DFT results

c-silicon, interstitial C atom, charge state -1, Cs symmetry | r2SCAN | mean bond length d_C–Si from the defect C to its 3 nearest Si atoms (64-atom host supercell, 1×1×1 k-mesh) 1.785 Å | total magnetic moment (spin contribution) 1 μ_B